{"formula": "ZnO–Zn0.8125Mg0.1875O heterointerface, strained to GaN (10−10)", "xc": "HSE06 with spin–orbit coupling", "conduction band offset of Zn0.8125Mg0.1875O with respect to ZnO [eV]": 0.233, "theoretical bandgap of ZnO [eV]": 2.475, "theoretical bandgap of Zn0.8125Mg0.1875O [eV]": 2.847}